Simulation summary

| Compound | Space group | Method | Result |
|---|---|---|---|
| La2AlWN5 | P42/mbc | r²SCAN | calculated density 7.74 g/cc; formation energy ΔEcp relative to the most competing phases 127 meV/atom; cohesive energy (E_coh) 6.15 eV atom⁻¹ |
| Cu5Si3 | P2_1/m | r²SCAN | calculated density 6.42 g/cc; formation energy ΔEcp relative to the most competing phases 60 meV/atom; cohesive energy (E_coh) 4.19 eV atom⁻¹; DOS at the Fermi level 0.24 per eV per atom |
| Al4NiMg | Pmma | the learned potential PET-OMATPES, at its own relaxed structure and not DFT's | volume after relaxation with a machine learning potential 16.07 Å³ per atom; formation energy from a machine learning potential at its own optimized geometries -0.280 eV atom⁻¹; machine-learned force field energy above the hull of competing phases at MLFF-optimised geometries -4 meV/atom |
| Cu3(PO4)2 | P-1 | r²SCAN+rVV10 | shear modulus G 51 GPa; Young's modulus 129 GPa |
| MoCs10As14O3SI2 | P1 | r²SCAN+rVV10 | shear modulus G 5 GPa; Young's modulus 13 GPa |
| Ge2IrO6 | Pmn2_1 | r²SCAN | E_f -1.48 eV atom⁻¹ |
| ZrGdO4 | P-1 | r²SCAN | E_f -3.38 eV atom⁻¹ |
| ZrGa2O3 | P2_1/c | r²SCAN | E_f -2.41 eV atom⁻¹ |